Computed values

DFT-PBEsol predicts that HfSi$_3$C$_2$Ge$_2$ [Cm] has a density ρ of 6.184 g/cm³, a nearest-neighbor distance averaged over all atoms of 2.067 Å, a unit-cell parameter a of 10.05 Å, a b of 3.044 Å, a cell parameter along the c axis of 7.686 Å and an angle between the a and c axes of the conventional cell of 99.53 degrees.
PET-MAD-S 1.6 (machine-learned potential) gives Ti$_2$CO$_2$ [I-4m2] (+3% uniaxial strain along [100]) (remark: without LO-TO splitting) a highest optical phonon frequency at Γ of 738 cm⁻¹.